First-principles data

According to PBEsol ΔSCF on r2SCAN+rVV10 geometries, a surface Hf atom (bonded to 6 O, and to Cl of the adsorbate; 1.6 Å below the adsorbate-free surface's top heavy atom; one of 2 alike) beside intact adsorbed AlMeCl2 on hydroxylated monoclinic HfO2(-111), with 2.3 terminal OH and 2.3 bridging OH per nm² (coverage 0.76 per nm²) (remark: its lab check passed, but had no case like this; its calibration, in a metal, may not carry over; a bond of the surface opens; less sure for a transition metal in a compound) has a Hf 4f7/2 binding energy (referenced to the vacuum level of the adsorbate-free surface, calibrated to one measured line) of 21.13 eV.